First-principles data

gaseous MoOCl(OtBu), name: (tert-butoxo)chlorooxomolybdenum / G0W0@ωB97X-D3(BJ)//ωB97X-D3(BJ) (remark: not checked against measurements) / binding energy of occupied level 19 (counted from the highest, with levels of like energy grouped): 14.6 eV / binding energy of occupied level 20 (counted from the highest, with levels of like energy grouped): 14.6 eV / binding energy of occupied level 21 (counted from the highest, with levels of like energy grouped): 14.6 eV / binding energy of occupied level 22 (counted from the highest, with levels of like energy grouped): 16.0 eV / binding energy of occupied level 23 (counted from the highest, with levels of like energy grouped): 16.6 eV / binding energy of occupied level 24 (counted from the highest, with levels of like energy grouped): 19.0 eV
KTaO3 (perovskite, 8 f.u. cell, 2 Na in place of K), single SQS cell clamped at its stress-free shape and volume, P4/mmm space group, pseudocubic setting with a ≤ b ≤ c, one domain, T = 0 K / GGA-PBEsol (remark: the same calculation in r2SCAN+rVV10 missed its lab check; the soft mode is very sensitive to the pseudopotentials) / permittivity between fields of ±1 MV/cm (along c): 170 / polarization induced by 1 MV/cm (along c): 14.93 μC/cm² / energy density stored at 1 MV/cm (along c): 5.17 J/cm³
loss of H from Ir(acac)(CO)2* to give Ir(CH3C(O)CC(CH3)O)(CO)2* and H* on Ir(211) precovered by Si at 2.2 per nm², 1.82 nm² cell, acac: acetylacetonate / harmonic transition-state theory on r2SCAN+rVV10//rev-vdW-DF2 (remark: the same calculation in rev-vdW-DF2 missed its lab check on clean surfaces' barriers; may be too fast, as any rise to the separated fragments isn't counted) / log10 of the forward rate constant in s⁻¹ (200 °C): 8.6 / log10 of the forward rate constant in s⁻¹ (300 °C): 9.8 / log10 of the forward rate constant in s⁻¹ (400 °C): 10.6 / log10 of the reaction probability per collision from the gas (300 °C): 0.0
HfF4 (100), reaction Hf(dmae)* + 3 F* → Hf vacancy + HfF3(dmae)(g) (dmae = 2-dimethylaminoethoxide) at a top Hf atom (originally bonded to 6 F), 1.52 nm^2 surface supercell / ωB97M-V//r2SCAN+rVV10 (remark: not checked against measurements) / desorption energy of the etch product: 4.58 eV
tetragonal TiAl3 (titanium trialuminide) [I4/mmm], sulfur at an interstitial site, lowest-energy site, S coordinated by 2 Ti and 4 Al, S from H2S with H2 as by-product / r2SCAN+rVV10 on rescaled r2SCAN geometries (remark: not checked against measurements) / solution energy (without zero-point energy): 2.07 eV / solution energy (with zero-point energy from r2SCAN): 2.00 eV
bixbyite indium oxide, ruthenium on the indium site, 6-fold O-coordinated In site, mean distance 2.18 Å, total magnetic moment 3 μB for q = +2 and 2 μB for q = +1 / HISS + one-dimensional multiphonon theory with HSE06 coupling (remark: from an extrapolated curve; other routes probably dominate; depends on where the coupling is taken; such values missed their lab check badly, and real capture can be far faster) / direct multiphonon capture cross-section at 300 K (electron capture at charge +2): 1.4e-18 cm²
Ni(Me-amd) adsorbed on Si-terminated NiSi2(111) precovered with 5.2 CH3 per nm², 1.15 nm² cell, Me-amd: N,N'-dimethylacetamidinate / rev-vdW-DF2 (remark: this method missed its lab check on clean surfaces) / formation energy (against Ni(s), CH4(g), NH3(g) and H2(g)): 2.80 eV / change in adsorption energy from the clean surface (positive if weaker): 0.44 eV
gas-phase ion-pair formation e⁻ + Pt(CO)2(CNMe) → Pt(CO)(CNMe)⁻ + CO⁺ + e⁻, CNMe: methyl isocyanide / CCSD(T)//ωB97X-D3(BJ) (remark: not checked against measurements) / thermochemical threshold energy at 0 K: 14.11 eV
a-In-Zn-O (cation ratio In:Zn = 2:1), In atom (bonded to 5 O; to 6 O without the defect; 2.49 Å from the defect) at an O vacancy holding one H (charge -1; as H on metal; the missing O was bonded to 4 In; nearest metals In at 1.7 Å, In at 2.4 Å, In at 2.5 Å, In at 2.5 Å and Zn at 2.8 Å) / r²SCAN (remark: such values missed their lab check, which had only other elements; a learned potential made the glass; it may ionize in a larger cell; metals trap two of the electrons, and in HSE06 such forms are almost never as stable as charge +1; includes a lasting rearrangement of the glass) / quadrupole coupling C_Q of ¹¹⁵In: 287 MHz / field-gradient asymmetry η: 0.56
a shorted capacitor of polar (Pca21) ZrO2 (001) between Ti-ended TiN(111) electrodes, 8 cation planes thick, rock-salt TiN strained to fit the film, abrupt single-domain model, polarization counted from cubic fluorite, with 1/2 H added for each outermost cation at its top interface, polarized toward the top interface / PBEsol on r2SCAN+rVV10 geometries (remark: not checked against measurements; includes any change in the interface's reconstruction) / energy change from the stoichiometric interface (relative to H2 at 0 K, uncorrected): -1.00 eV per H added
Ge(100)-2×1 surface saturated with H–Ge–Ge–OH dimers, all oriented the same way within a row, F atom (bonded to Ge of the surface; F-surface Ge 1.80 Å) of reacted ClF3 (split into ClF (with no bond to the surface) and 2 × F (on Ge)), adsorbed at a surface density of 0.78 × 10¹⁴ per cm² / HSE06 ΔSCF on r2SCAN+rVV10 geometries (remark: not checked against measurements; other products may be lower) / core-level F 1s binding-energy shift (relative to F bonded to Cl in gaseous ClF3, a mean over 3 such atoms): -3.83 eV
bare (111)-oriented copper surface, Si atom (bonded to 3 Cl, and to Cu of the surface) of intact adsorbed SiCl3, adsorbed at a surface density of 1.14 × 10¹⁴ per cm² / RPBE ΔSCF on r2SCAN+rVV10 geometries (remark: not checked against measurements) / core-level Si 2p3/2 binding-energy shift (relative to Si bonded to 4 H in gaseous SiH4, after adding the adsorbate-free surface's work function): -1.02 eV
perovskite SrZrO3 with 2 K on the Sr site and 1 O vacancy in 8 formula units, most stable configuration found, stress-free, Pm symmetry, pseudocubic setting (a ≤ b ≤ c) / PBEsol on r2SCAN+rVV10 geometries (remark: not checked against measurements) / mean Born effective charge of Sr along a: 2.40 e / mean Born effective charge of Sr along b: 2.52 e / mean Born effective charge of Sr along c: 2.53 e / mean Born effective charge of K along a: 1.24 e / mean Born effective charge of K along b: 1.14 e / mean Born effective charge of K along c: 1.17 e
cubic ZrC (zirconium carbide) [Fm-3m], rhodium on the carbon site / optB86b-vdW on r2SCAN geometries (remark: not checked against measurements) / solution energy (against bulk Rh and diamond): 4.36 eV
gaseous CoFCl, name: chlorofluorocobalt / G0W0@ωB97X-D3(BJ)//ωB97X-D3(BJ) (remark: not checked against measurements) / binding energy of occupied level 13 (counted from the highest, with levels of like energy grouped): 35.5 eV
cubic Mo (molybdenum) [Im-3m], interstitial O paired with Ni substituting for Mo, supercell with 108 lattice sites / PBEsol on rescaled r2SCAN geometries (remark: not checked against measurements; the interaction reaches far, so further shells and periodic images may matter) / binding energy (of the most stable configuration found, positive if they attract): 1.162 eV
initially bare Pd(111), after adsorbing 11.4 O per nm², 0.79 nm² cell / RPBE//r2SCAN+rVV10 (remark: a rebuilt layer, which a real surface needn't reach; its electronic state is in doubt; r2SCAN+rVV10 missed its lab check on level shifts; r2SCAN+rVV10's magnetism here may be an artefact) / work function: 5.96 eV / change in work function from the unmodified surface: 0.93 eV
amorphous InGaZnO4 (a-InGaZnO4), O atom (of those within 4 Å) whose 1s level changes most at an O vacancy (charge +2) / LAK with a full core hole on r2SCAN geometries (remark: such values missed their lab check; a learned potential made the glass; some sites include a lasting rearrangement of the glass) / shift of the centroid of the O K-edge absorption (relative to the same atom without the defect, mean over the 3 sites where it's bonded to 3 In): 0.03 eV / shift of the centroid of the O K-edge absorption (relative to the same atom without the defect, mean over the 7 sites where it's bonded to 1 In and 2 Ga): -0.14 eV / shift of the centroid of the O K-edge absorption (relative to the same atom without the defect, mean over the 8 sites where it's bonded to 1 In, 1 Ga and 1 Zn): 0.02 eV
HfO2-covered Si(001), O atom (bonded to 2 Si at 1.68 to 1.69 Å and 1 Hf at 2.72 Å; 4.3 Å from the defect's centre; 0.4 Å into the amorphous HfO2 from the interface) at a Si dangling bond (backed by three Si) with N in place of the Si (charge 0; 1.0 Å into the Si from the interface) in a stack / r2SCAN ΔSCF on HSE06 geometries (remark: atoms' shifts narrowly missed their lab check; one small model of the interface) / core-level O 1s binding-energy shift (relative to the mean line inside the amorphous HfO2 without the defect): 1.37 eV
the reaction RuCp2* → Ru(cyclo[CCHCHCHCH])(Cp)* + H* on Ru(10-15) precovered with 1.8 (Cp) per nm², 1.69 nm² cell / r2SCAN+rVV10//rev-vdW-DF2 (remark: the same calculation in rev-vdW-DF2 missed its lab check on clean surfaces' barriers) / energy of the transition state relative to the gas-phase reactant: -2.55 eV
a-Ga-Zn-O (cation ratio Ga:Zn = 1:5), O atom (bonded to 4 Zn; 3.30 Å from the defect) at an O vacancy (charge 0; the missing O was bonded to 1 Ga and 2 Zn; nearest metals Zn at 1.6 Å, Zn at 1.6 Å, Ga at 2.4 Å, Zn at 2.7 Å and Zn at 2.8 Å) / r²SCAN (remark: not checked against measurements; a learned potential made the glass; with the core hole its sign may differ) / initial-state O 1s binding-energy shift (relative to its element's mean in the defect-free film): -0.08 eV / initial-state O 1s binding-energy shift (relative to the same atom without the defect): -0.24 eV
InF3(01-12), reaction In(tfac)2* + F* → In vacancy + InF(tfac)2(g) (tfac = trifluoroacetylacetonate) at a top In atom (originally bonded to 6 F), 1.17 nm² cell / r2SCAN+rVV10 (remark: not checked against measurements; a state may be metastable) / desorption energy of the etch product: 4.06 eV
gaseous CoF(iPr-amd), name: (N,N'-diisopropylacetamidinato)fluorocobalt / binary-encounter-Bethe (BEB) theory on Hartree-Fock orbitals with an ωB97M-V threshold (remark: not checked against measurements; its ionization threshold is unsure) / total electron-impact ionization cross section at 50 eV: 23.7 Å² / total electron-impact ionization cross section at 70 eV: 26.1 Å² / total electron-impact ionization cross section at 100 eV: 26.3 Å² / total electron-impact ionization cross section at 200 eV: 22.0 Å² / total electron-impact ionization cross section at 500 eV: 13.5 Å² / total electron-impact ionization cross section at 1000 eV: 8.38 Å²
β-gallium oxide, magnesium-beryllium pair (Mg(Ga)–Be(Ga)), charge -1, spin 1/2, on the Ga site with 4 O at a mean 1.84 Å and the Ga site with 6 O at a mean 2.00 Å, about C1 symmetry, nucleus: O with 1 Be at 1.73 Å, 1 Ga at 1.91 Å and 1 Mg at 2.17 Å, with the most spin / DD-PBE0 on HSE06 geometries / isotropic ¹⁷O hyperfine coupling a: -57.9 MHz / axial ¹⁷O hyperfine coupling b (A∥ = a + 2b): -128 MHz / quadrupole coupling eQVzz/h of ¹⁷O: -12.9 MHz / net spin on the atom (in its Voronoi cell): 0.844 electrons
gaseous RuCpMe(CO)2, name: dicarbonyl(cyclopentadienyl)(methyl)ruthenium / binary-encounter-Bethe (BEB) theory on G0W0 levels//ωB97X-D3(BJ) (remark: not checked against measurements) / peak total electron-impact ionization cross section: 27.4 Å² / electron energy at the peak of the ionization cross section: 78 eV
zincblende gallium arsenide [F-43m], platinum on the gallium site / DD-RSH-CAM (remark: unreliable, as a larger cell changes the relaxation energy greatly) / relaxation energy (electron capture at charge 0): 0.18 eV
surface reaction SiHCl3* → SiCl3* + H* on silicon-terminated tetragonal MoSi2(112) precovered with 8.1 CO/nm², cell cross-section 1.24 nm^2 / r2SCAN+rVV10//rev-vdW-DF2 (remark: the same calculation in rev-vdW-DF2 missed its lab check on clean surfaces' barriers; the layer has a lower arrangement that the search missed; the surface itself rearranges; counts from the reactant's rearranged layer; the top may be too high, as its layer is in a higher form than the reactant's; may include a further rebuilding of the surface; any barrier to entering the layer is left out; only an estimate, as no saddle converged) / energy of the transition state relative to the gas-phase reactant: 0.38 eV
transition state for conversion of ZrF4 and HBr into ZrBrF3 and HF by homogeneous vapor-phase protonolysis, singlet PES / ωB97X-D3(BJ) / H-F distance (forming bond): 1.25 Å / H-F Mayer bond order (forming bond): 0.33
the first transition state in the aqueous cleavage of the Si-N bond of Si(NH2)2(OH)-NHSiH3 (a cluster model of silicon nitride) by HF, 2 further explicit waters, etchant at 1 mol/L, associative path; at this point: Si-O forms / B3LYP-D4/C-PCM / Si-N distance (bond to the leaving group): 1.718 Å / magnitude of the imaginary frequency: 103 cm-1 / Si-O distance (forming bond): 2.271 Å / angle between the forming bond and the bond to the leaving group: 89 degrees
hydroxylated monoclinic HfO2(-111), with 2.3 terminal OH and 2.3 bridging OH per nm², O atom (in C6H15O3Ti; bonded to C and Ti) of the adsorbed product of the step O-Ti(OiPr)3* + H2O → O-Ti(OH)(OiPr)2* + iPrOH (earlier: Ti(OiPr)4 binds at O-H and loses OiPr as iPrOH), coverage 0.76 per nm² / r2SCAN ΔSCF on r2SCAN+rVV10 geometries (remark: its lab check passed, but had no case like this; the product may have lower forms) / core-level O 1s binding energy (from the vacuum level of the adsorbate-free surface, calibrated to one measured line): 536.31 eV / core-level O 1s binding-energy shift (relative to the substrate's own line): 1.10 eV / initial-state part of the O 1s shift (relative to the substrate's own line): 0.60 eV / final-state (screening) part of the O 1s shift (relative to the substrate's own line): 0.50 eV
pristine InP(110), Cl atom (bonded to In of the surface) of the adsorbed product of the step TiCl4 → TiCl3* + Cl*, adsorbed at a surface density of 0.68 × 10¹⁴ per cm² / r2SCAN ΔSCF on r2SCAN+rVV10 geometries (remark: its lab check passed, but had no case like this; the product may have lower forms) / core-level Cl 2p3/2 binding energy (from the vacuum level of the adsorbate-free surface, calibrated to one measured line): 202.54 eV
vdW heterojunction of 1L CdCl2 on 1L SnSe2 with antiparallel AbC-AcB stacking order, site order bottom to top, uppercase = anion, coherently strained layers / LDA (remark: not checked against measurements) / valence band maximum relative to the vacuum above: -5.993 eV / conduction band minimum relative to the vacuum above: -5.290 eV